Simulation summary

crystal	system	theory	remark	result
amorphous gallium zinc oxide with an atomic Ga:Zn ratio of 5:1	Ga atom (with a share of the trapped electrons; neighbours O at 1.85, 1.89 and 1.92 Å; nearest metal Ga at 2.49 Å; 1.52 Å from the defect) at an O vacancy (charge 0; the missing O was bonded to 3 Ga; nearest metals Ga at 1.5 Å, Ga at 1.5 Å, Ga at 2.0 Å, Ga at 3.2 Å and Zn at 3.3 Å)	DFT-r2SCAN	such values missed their lab check; a learned potential made the glass; the sign means little, as η is near 1	gallium-71 quadrupolar coupling C_Q 16.9 MHz; quadrupolar asymmetry 0.96
amorphous In-Ga oxide (In:Ga = 1:2)	Ga atom (bonded to 6 O; 3.81 Å from the defect) at an O vacancy (charge +2; the missing O was bonded to 2 Ga; nearest metals Ga at 1.9 Å, Ga at 2.7 Å, Ga at 2.8 Å, In at 2.8 Å and Ga at 3.1 Å)	HSE06 on r2SCAN geometries	such values missed their lab check; a learned potential made the glass	gallium-71 quadrupolar coupling C_Q -30.0 MHz
amorphous In-Ga-Zn oxide (In:Ga:Zn = 1:1:2)	Ga atom (bonded to 4 O; 3.25 Å from the defect) at an O vacancy holding one H (charge -1; as H on metal; the missing O was bonded to 2 In and 2 Zn; nearest metals Zn at 1.9 Å, In at 2.1 Å, Zn at 2.7 Å, In at 3.0 Å and Ga at 3.2 Å)	HSE06 on r2SCAN geometries	such values missed their lab check; a learned potential made the glass; metals trap two of the electrons, and in HSE06 such forms are almost never as stable as charge +1	gallium-71 quadrupolar coupling C_Q 16.7 MHz
amorphous indium gallium oxide with an atomic In:Ga ratio of 1:5	Ga atom (bonded to 5 O; 2.62 Å from the defect) at interstitial H (charge +1; as a hydroxyl; nearest metals Ga at 2.4 Å, Ga at 2.5 Å, Ga at 2.6 Å, Ga at 3.0 Å and Ga at 3.4 Å)	DFT-r2SCAN	such values missed their lab check; a learned potential made the glass	gallium-71 quadrupolar coupling C_Q 12.0 MHz; quadrupolar asymmetry 0.49
amorphous In-Ga-Zn oxide (In:Ga:Zn = 1:2:1)	Ga atom (bonded to 4 O at 1.83 to 1.88 Å) (the higher in coupling of 2 such), defect-free, quenched sample 6	HSE06 on r2SCAN geometries	such values missed their lab check; a learned potential made the glass	gallium-71 quadrupolar coupling C_Q 10.9 MHz
amorphous In-Ga oxide (In:Ga = 3:1)	Ga atom (bonded to 4 O; 3.61 Å from the defect) at an O vacancy (charge 0; the missing O was bonded to 3 In; nearest metals In at 1.6 Å, In at 1.8 Å, In at 2.3 Å, Ga at 3.6 Å and In at 3.8 Å)	DFT-r2SCAN	such values missed their lab check; a learned potential made the glass	gallium-71 quadrupolar coupling C_Q -9.4 MHz; quadrupolar asymmetry 0.67
amorphous indium gallium oxide with an atomic In:Ga ratio of 2:1	Ga atom (bonded to 4 O at 1.83 to 1.93 Å), defect-free quenched configuration #4	HSE06 on r2SCAN geometries	such values missed their lab check; a learned potential made the glass	gallium-71 quadrupolar coupling C_Q 23.9 MHz
amorphous phase of In-Ga-Zn-O with 2:3:1 cation stoichiometry	Ga atom (bonded to 4 O at 1.78 to 1.86 Å), defect-free quenched configuration #8	DFT-r2SCAN	such values missed their lab check; a learned potential made the glass	gallium-71 quadrupolar coupling C_Q 19.4 MHz; quadrupolar asymmetry 0.35
amorphous phase of In-Ga-Zn-O with 2:1:1 cation stoichiometry	Ga atom (with a share of the trapped electrons; neighbours O at 1.84, 1.87 and 1.90 Å; nearest metal In at 2.65 Å; 1.56 Å from the defect) at an O vacancy with one H 2.6 Å away (charge -1; as H on metal; the missing O was bonded to 1 In, 1 Ga and 2 Zn; the metals nearest to the vacant site are Ga at 1.6 Å, In at 1.7 Å, Zn at 2.2 Å, Zn at 2.3 Å and Zn at 3.6 Å)	DFT-r2SCAN	such values missed their lab check; a learned potential made the glass; metals trap two of the electrons, and in HSE06 such forms are almost never as stable as charge +1	gallium-71 quadrupolar coupling C_Q 15.2 MHz; quadrupolar asymmetry 0.72
amorphous gallium zinc oxide with an atomic Ga:Zn ratio of 2:1	Ga atom (bonded to 4 O at 1.78 to 1.90 Å) (the lower in coupling of 2 such), defect-free quenched configuration #7	HSE06 on r2SCAN geometries	such values missed their lab check; a learned potential made the glass	gallium-71 quadrupolar coupling C_Q -19.4 MHz
amorphous phase of In-Ga-Zn-O with 1:4:1 cation stoichiometry	Ga atom (neighbours O at 1.87, 1.88 and 1.90 Å; H at 1.59 Å; nearest metal In at 2.97 Å; 1.54 Å from the defect) at an O vacancy holding one H (charge -1; as H on metal; the missing O was bonded to 3 Ga; nearest metals Ga at 1.5 Å, Ga at 2.1 Å, Ga at 2.4 Å, Ga at 3.7 Å and Ga at 3.8 Å)	LAK on r2SCAN geometries	such values missed their lab check; a learned potential made the glass; metals trap two of the electrons, and in HSE06 such forms are almost never as stable as charge +1	gallium-71 quadrupolar coupling C_Q 26.4 MHz; quadrupolar asymmetry 0.89
amorphous phase of In-Ga-Zn-O with 1:3:2 cation stoichiometry	Ga atom (bonded to 4 O; to 5 O without the defect; 2.31 Å from the defect) at an O vacancy (charge +2; the missing O was bonded to 3 Ga and 1 Zn; nearest metals Ga at 2.1 Å, Ga at 2.3 Å, Ga at 2.3 Å, Zn at 2.4 Å and Ga at 3.0 Å)	LAK on r2SCAN geometries	such values missed their lab check; a learned potential made the glass	gallium-71 quadrupolar coupling C_Q 14.4 MHz
amorphous In-Ga-Zn oxide (In:Ga:Zn = 1:3:6)	Ga atom (bonded to 4 O at 1.83 to 1.93 Å), defect-free, quenched sample 5	DFT-r2SCAN	such values missed their lab check; a learned potential made the glass; the sign means little, as η is near 1	gallium-71 quadrupolar coupling C_Q 10.0 MHz; quadrupolar asymmetry 0.94
amorphous gallium zinc oxide with an atomic Ga:Zn ratio of 1:5	Ga atom (neighbours O at 1.80, 1.85, 1.88 and 1.90 Å; nearest metal Zn at 3.07 Å; 2.41 Å from the defect) at interstitial H (charge +1; as a hydroxyl; nearest metals Ga at 2.4 Å, Zn at 2.4 Å, Zn at 2.5 Å, Ga at 2.6 Å and Zn at 2.7 Å)	LAK on r2SCAN geometries	such values missed their lab check; a learned potential made the glass	gallium-71 quadrupolar coupling C_Q -14.1 MHz; quadrupolar asymmetry 0.86
amorphous phase of In-Ga-Zn-O with 3:2:1 cation stoichiometry	Ga atom (bonded to 4 O; 2.76 Å from the defect) at an O vacancy holding two H (charge +2; as one H on metal and a hydroxyl; the missing O was bonded to 2 In and 1 Ga; nearest metals In at 2.0 Å, In at 2.1 Å, Ga at 2.8 Å, Ga at 3.0 Å and Ga at 3.4 Å)	LAK on r2SCAN geometries	such values missed their lab check; a learned potential made the glass	gallium-71 quadrupolar coupling C_Q 12.5 MHz
amorphous phase of In-Ga-Zn-O with 2:1:2 cation stoichiometry	Ga atom (bonded to 4 O; 3.60 Å from the defect) at interstitial H (charge +1; as a hydroxyl; nearest metals In at 2.6 Å, Zn at 2.7 Å, In at 2.7 Å, Ga at 2.7 Å and In at 3.0 Å)	LAK on r2SCAN geometries	such values missed their lab check; a learned potential made the glass	gallium-71 quadrupolar coupling C_Q 25.9 MHz